Calculated properties

chalcopyrite BeSiAs2 by HSE => largest principal value of the lattice thermal conductivity tensor at room temperature (HSE06, phonon BTE) 140.45 W/(m K)
MgCdSe2 (space group Pna21), temperature: 300 by HSE => largest principal value of the lattice thermal conductivity tensor at room temperature (HSE06, phonon BTE) 5.74 W/(m K), mean phonon thermal conductivity κ_ph at room temperature for isotopically pure material (Boltzmann transport, HSE06) 5.39 W/(m K), four-phonon scattering fraction for heat-carrying phonons at room temperature (BTE, HSE06) 15.9 %, phonon MFP at 50% of cumulative κ_L at room temperature from the HSE06 Boltzmann transport equation 142.3 nm, lattice thermal conductivity along the a axis at room temperature from the Boltzmann transport equation with HSE06 4.97 W/(m K), κ_L along b at room temperature (BTE, HSE06) 5.06 W/(m K)
Ti(SeO3)2 (space group P21/c), temperature: 300 by HSE => largest principal value of the lattice thermal conductivity tensor at room temperature (HSE06, phonon BTE) 3.19 W/(m K), mean phonon thermal conductivity κ_ph at room temperature for isotopically pure material (Boltzmann transport, HSE06) 2.48 W/(m K), four-phonon scattering fraction for heat-carrying phonons at room temperature (BTE, HSE06) 25.1 %, phonon MFP at 50% of cumulative κ_L at room temperature from the HSE06 Boltzmann transport equation 8.9 nm, lattice thermal conductivity along the a axis at room temperature from the Boltzmann transport equation with HSE06 3.19 W/(m K), κ_L along b at room temperature (BTE, HSE06) 2.01 W/(m K)
LiMnVO4 (space group P4122), temperature: 300, grain: 50 by HSE (remark: without scattering by spins) => largest principal value of the lattice thermal conductivity tensor at room temperature (HSE06, phonon BTE) 2.06 W/(m K), mean phonon thermal conductivity κ_ph at room temperature for isotopically pure material (Boltzmann transport, HSE06) 1.97 W/(m K), lattice thermal conductivity along the a axis at room temperature from the Boltzmann transport equation with HSE06 1.92 W/(m K), κ_L along b at room temperature (BTE, HSE06) 1.92 W/(m K), lattice thermal cond. κ_latt ∥ c (T = 300 K, HSE06, Boltzmann eq.) 2.06 W/(m K)
HfTiO4 (space group P21212), temperature: 300 by HSE => largest principal value of the lattice thermal conductivity tensor at room temperature (HSE06, phonon BTE) 5.55 W/(m K), mean phonon thermal conductivity κ_ph at room temperature for isotopically pure material (Boltzmann transport, HSE06) 4.34 W/(m K), four-phonon scattering fraction for heat-carrying phonons at room temperature (BTE, HSE06) 10.0 %, phonon MFP at 50% of cumulative κ_L at room temperature from the HSE06 Boltzmann transport equation 28.0 nm, lattice thermal conductivity along the a axis at room temperature from the Boltzmann transport equation with HSE06 4.50 W/(m K), κ_L along b at room temperature (BTE, HSE06) 5.55 W/(m K)
ordered Sc0.5In0.5N (space group Pmc21) by HSE => largest principal value of the lattice thermal conductivity tensor at room temperature (HSE06, phonon BTE) 59.29 W/(m K), HSE06 isotope effect P = κ_pure/κ_nat − 1 on the lattice thermal conductivity at room temperature 0.42 %
BeHgSi2As4 (space group I-4), temperature: 300 by HSE => largest principal value of the lattice thermal conductivity tensor at room temperature (HSE06, phonon BTE) 11.43 W/(m K), mean phonon thermal conductivity κ_ph at room temperature for isotopically pure material (Boltzmann transport, HSE06) 10.78 W/(m K), four-phonon scattering fraction for heat-carrying phonons at room temperature (BTE, HSE06) 12.8 %, phonon MFP at 50% of cumulative κ_L at room temperature from the HSE06 Boltzmann transport equation 260.9 nm, lattice thermal conductivity along the a axis at room temperature from the Boltzmann transport equation with HSE06 11.43 W/(m K), κ_L along b at room temperature (BTE, HSE06) 11.43 W/(m K)
MgZnS2 (space group Pna21), temperature: 300, grain: 20 by HSE => largest principal value of the lattice thermal conductivity tensor at room temperature (HSE06, phonon BTE) 13.25 W/(m K), mean phonon thermal conductivity κ_ph at room temperature for isotopically pure material (Boltzmann transport, HSE06) 13.12 W/(m K), four-phonon scattering fraction for heat-carrying phonons at room temperature (BTE, HSE06) 8.2 %, phonon MFP at 50% of cumulative κ_L at room temperature from the HSE06 Boltzmann transport equation 171.5 nm, lattice thermal conductivity along the a axis at room temperature from the Boltzmann transport equation with HSE06 12.10 W/(m K), κ_L along b at room temperature (BTE, HSE06) 12.70 W/(m K)
ordered Ba0.25Sr0.75O (space group Pm-3m), temperature: 300 by HSE => largest principal value of the lattice thermal conductivity tensor at room temperature (HSE06, phonon BTE) 3.79 W/(m K), mean phonon thermal conductivity κ_ph at room temperature for isotopically pure material (Boltzmann transport, HSE06) 3.80 W/(m K), four-phonon scattering fraction for heat-carrying phonons at room temperature (BTE, HSE06) 18.7 %, phonon MFP at 50% of cumulative κ_L at room temperature from the HSE06 Boltzmann transport equation 21.6 nm, lattice thermal conductivity along the a axis at room temperature from the Boltzmann transport equation with HSE06 3.79 W/(m K), κ_L along b at room temperature (BTE, HSE06) 3.79 W/(m K)
Ga2Te3 (space group Cc) by HSE => largest principal value of the lattice thermal conductivity tensor at room temperature (HSE06, phonon BTE) 3.55 W/(m K)
Zn3InGaO6 (space group R3m) by HSE => largest principal value of the lattice thermal conductivity tensor at room temperature (HSE06, phonon BTE) 28.77 W/(m K)
Ag2MgGeTe4 (space group I-42m) by HSE => largest principal value of the lattice thermal conductivity tensor at room temperature (HSE06, phonon BTE) 1.48 W/(m K), HSE06 isotope effect P = κ_pure/κ_nat − 1 on the lattice thermal conductivity at room temperature 1.17 %
sulvanite-type Cu3TaSe4 (space group P-43m), temperature: 300 by HSE => largest principal value of the lattice thermal conductivity tensor at room temperature (HSE06, phonon BTE) 5.28 W/(m K), mean phonon thermal conductivity κ_ph at room temperature for isotopically pure material (Boltzmann transport, HSE06) 5.33 W/(m K), four-phonon scattering fraction for heat-carrying phonons at room temperature (BTE, HSE06) 12.4 %, phonon MFP at 50% of cumulative κ_L at room temperature from the HSE06 Boltzmann transport equation 124.2 nm, lattice thermal conductivity along the a axis at room temperature from the Boltzmann transport equation with HSE06 5.28 W/(m K), κ_L along b at room temperature (BTE, HSE06) 5.28 W/(m K)
Ag2GaAlO4 (space group P-3m1), temperature: 300 by HSE => largest principal value of the lattice thermal conductivity tensor at room temperature (HSE06, phonon BTE) 26.05 W/(m K), mean phonon thermal conductivity κ_ph at room temperature for isotopically pure material (Boltzmann transport, HSE06) 26.36 W/(m K), four-phonon scattering fraction for heat-carrying phonons at room temperature (BTE, HSE06) 12.1 %, phonon MFP at 50% of cumulative κ_L at room temperature from the HSE06 Boltzmann transport equation 41.0 nm, lattice thermal conductivity along the a axis at room temperature from the Boltzmann transport equation with HSE06 25.87 W/(m K), κ_L along b at room temperature (BTE, HSE06) 25.87 W/(m K)
gahnite (ZnAl2O4) by HSE => largest principal value of the lattice thermal conductivity tensor at room temperature (HSE06, phonon BTE) 29.45 W/(m K)
wurtsalt ZnZrN2 (space group P3m1), temperature: 300 by HSE => largest principal value of the lattice thermal conductivity tensor at room temperature (HSE06, phonon BTE) 9.42 W/(m K), mean phonon thermal conductivity κ_ph at room temperature for isotopically pure material (Boltzmann transport, HSE06) 9.47 W/(m K), four-phonon scattering fraction for heat-carrying phonons at room temperature (BTE, HSE06) 8.7 %, phonon MFP at 50% of cumulative κ_L at room temperature from the HSE06 Boltzmann transport equation 23.0 nm, lattice thermal conductivity along the a axis at room temperature from the Boltzmann transport equation with HSE06 9.42 W/(m K), κ_L along b at room temperature (BTE, HSE06) 9.42 W/(m K)